PbCs₂Br₄ [C2/m, monoclinic], (100) surface plane, 18.7 Å film by TASK -> CBM depth below vacuum 1.4 eV